RPBE run on Mo3Si (Pm-3n), interstitial Cl (remark: not checked against measurements; a host atom left its site as it relaxed) finished: formation energy relative to that of Cl's most stable site (extreme Mo-rich limit, where a native defect costs no energy) = 4.28 eV, formation energy relative to that of Cl's most stable site (extreme Si-rich limit, where a native defect costs no energy) = 3.99 eV, formation energy relative to that of Cl's most stable site (chemical potentials midway between their two extremes) = 3.56 eV